Calculated properties

*CH$_{2}$CC → *CHCC + *H on Mo$_{5}$Si$_{3}$(110) (Si-terminated) / harmonic transition-state theory on rev-vdW-DF2 (remark: this method missed its lab check on barriers) / log10 k$_{f}$(200 °C) in s⁻¹: 3.4 / log10 k$_{f}$(300 °C) in s⁻¹: 5.2 / log10 k$_{f}$(400 °C) in s⁻¹: 6.4 / lg(k$_{rev}$/s⁻¹) at 300 °C, site-normalised, unit coverages: 5.0